Calculated properties

rev-vdW-DF2 gives the band of the bend of CH bonded to two C and Zr (mixed with the C-C stretch of CH bonded to two C and Zr; the 4th highest in wavenumber of 6 such; 2 modes per cell) at the reacting site after the step O-SiMe3* + ZrCp(NMe2)3 → O-Zr(C5H5)(NMe2)2* + SiMe3(NMe2) (earlier: SiMe3(NMe2) binds at O-H and loses NMe2 as HNMe2) on (101) surface of α-cristobalite SiO2 with 4.9 Q³ silanols/nm² (slab model with a cell area of 1.6 nm²) (remark: not checked against measurements; the product may have lower forms) an IR intensity per cell with the field normal to the surface of 32 km/mol.